DFT results

NiSrO$_3$ in Pnma
functional: r²SCAN
density ρ: 5.36 g/cc
energy above the convex hull of competing phases: -76 meV atom⁻¹
cohesive energy: 4.95 eV atom⁻¹

Ti$_3$PbCa$_4$O$_{12}$ in P2$_1$
functional: r²SCAN
density ρ: 4.95 g/cc
energy above the convex hull of competing phases: 25 meV atom⁻¹
cohesive energy: 6.02 eV atom⁻¹

CuZn2PS in P42/nmc
functional: r²SCAN
density ρ: 4.90 g/cc
energy above the convex hull of competing phases: 158 meV atom⁻¹
cohesive energy: 3.00 eV atom⁻¹

ZnSbP in P4$_1$2$_1$2
functional: r²SCAN
density ρ: 4.77 g/cc
energy above the convex hull of competing phases: 50 meV atom⁻¹
cohesive energy: 2.63 eV atom⁻¹